formula	symmetry	case	method	remark	result
h-BN	P6<sub>3</sub>/mmc, #194	O replacing N neighboring Mg replacing B, at the measured lattice, charge +1, spin 1/2, about Cs symmetry, nucleus: N with 3 B at 1.44 to 1.45 Å, 2.43 Å from the atom with the most spin, mean of 2 alike, the higher in isotropic coupling's size of 2 such	r2SCAN on HSE06 geometries	in a test radical the isotropic part was over 25% off the all-electron value	isotropic ¹⁴N hyperfine coupling a 6.00 MHz; axial ¹⁴N hyperfine coupling b (A∥ = a + 2b) 1.91 MHz
wurtzite AlN	P63mc	Be on Al's site next to Ti on Al's site, charge -1, spin 1/2, about Cs symmetry, nucleus: N with 3 Al at 1.87 Å and 1 Ti at 2.14 Å, 2.14 Å from the atom with the most spin	HSE06	-	isotropic ¹⁴N hyperfine coupling a -3.11 MHz; axial ¹⁴N hyperfine coupling b (A∥ = a + 2b) 1.07 MHz; quadrupole coupling eQVzz/h of ¹⁴N 0.26 MHz; field-gradient asymmetry η 0.40; net spin on the atom (in its Voronoi cell) 0.027 electrons; net s spin on the atom (in its PAW sphere) -0.001 electrons
gallium nitride (GaN)	-	vacancy on the N sublattice neighboring Mn replacing Ga, charge -1, spin 2, about C1 symmetry, nucleus: N with 4 Ga at 1.94 to 1.95 Å, 4.31 Å from the atom with the most spin	PBEsol on HSE06 geometries	may be spin-contaminated	isotropic ¹⁴N hyperfine coupling a -2.16 MHz; axial ¹⁴N hyperfine coupling b (A∥ = a + 2b) -0.13 MHz; quadrupole coupling eQVzz/h of ¹⁴N 0.25 MHz; net spin on the atom (in its Voronoi cell) -0.019 electrons